First-principles data

compound; symmetry; system; functional; remark; total energy minus that of the Imm2 configuration in which 40% of pairs are unlike [meV per atom]
monoclinic ZnCd4Se3STe; C2, #5; ordered C2 structure with 50% unlike-atom pairs; optPBE-vdW; doubtful: it includes the strain energy of another functional's geometry; -0.346